Calculated properties

parallel bilayer of WSi2N4 midway between AbBcBbA BcCaCcB and AbBcBbA CaAbAaC stacking, stacking written from the bottom layer up, anion sites capitalized by optB86b-vdW (remark: not checked against measurements; sensitive to the choice of valence shells) => energy relative to AbBcBbA BcCaCcB stacking 11.82 meV per unit cell, interlayer spacing d (between the facing atomic planes) 3.073 Å
Mo(110), with half a layer of O in threefold hollows (2×1), RuO4 adsorbed, 1.12 nm² cell by r2SCAN+rVV10 (remark: includes a rearrangement of the surface; the adsorbed molecule has a nearly broken bond) => d_min(O_molecule–Mo_surface) 2.06 Å, relative lengthening of the molecule's most elongated Ru-O bond upon adsorption 22 %, sum of the Bader net atomic charges over the adsorbed molecule -2.33 e
clean (110)-oriented RuAl surface, surface Ru atom (bonded to 6 Al and 4 Ru, and to Ti of the adsorbate; 0.1 Å below the adsorbate-free surface's top heavy atom) beside intact adsorbed Ti(OMe)4, at a coverage of 1.00/nm² by RPBE ΔSCF on r2SCAN+rVV10 geometries (remark: its lab check passed, but had no case like this; its calibration, in a metal, may not carry over) => ruthenium 3d5/2 electron binding energy below the Fermi level after calibration against a single experimental peak 278.84 eV
one Hf atom on free-standing graphene with a four-atom hole (one C and its three neighbours) whose 6 rim atoms each carry one H by HSE06+rVV10 on r2SCAN+rVV10 geometries (remark: the same calculation in r2SCAN+rVV10 missed its lab check) => saddle-point energy for passing through, measured from the free-atom limit -3.14 eV, energy relative to an adatom on the pristine sheet at the transition state for passing through -1.52 eV
clean, distorted cubic TaN(100) surface, C atom (bonded to 3 H and C; one of 2 alike) of intact adsorbed iPrOH, at a coverage of 0.65/nm² by PBEsol ΔSCF on r2SCAN+rVV10 geometries (remark: its lab check passed, but had no case like this; the thin slab distorts; the surface is metastable, as it has a lower form; the slab is probably too thin, so it may be 0.4 eV off; the hole is probably overscreened in this small cell) => carbon 1s electron binding energy below the Fermi level after calibration against a single experimental peak 286.11 eV
ferroelectric ZrO₂ (space group Pca2_1) with yttrium on 12.5% of the cation sites filling contiguous a-normal cation layers in succession and compensated by vacancies on 3.12% of the oxygen sites, uniform P → −P switching, O through the cation planes via Pbcm, unstressed Zr₂₈Y₄O₆₂ cell by r2SCAN+rVV10 (remark: the polar phase is strongly distorted; includes an atom's hop to another site) => volume per cation at the transition state 33.94 Å^3, calculated band gap E_g (at the transition state) 3.86 eV
a-In-Zn-O (In:Zn = 1:1) containing an O_i defect, at a site where it rests at charge 0 as a peroxide ion, with O bonded to Zn at 2.08 Å, In at 2.18 Å, and O bonded to Zn at 1.96 Å, In at 2.19 Å, Zn at 2.36 Å by DFT-r2SCAN (remark: a learned potential made the glass; not checked against measurements, and a related check on crystals missed; a single hole may be bound too weakly; one site in one model) => (-1/0) defect level below the bottom of the conduction band 0.60 eV, (-2/-1) defect level below the bottom of the conduction band 0.54 eV, (-1/0) defect level above the top of the valence band 0.40 eV, (-2/-1) defect level above the top of the valence band 0.46 eV
near-interface Si dangling bond with one Ge and two Si back-bonds at SiO₂-covered Si₀.₇₅Ge₀.₂₅(110) strained to Si, 0.9 angstroms inside the Si₀.₇₅Ge₀.₂₅ from interface 2 by DFT-HSE06 (remark: one site in one model; one charge is only metastable; this method failed its lab check on Si and SiC) => thermodynamic charge-state transition energy (+1/0) from the valence band top of Si₀.₇₅Ge₀.₂₅ -0.03 eV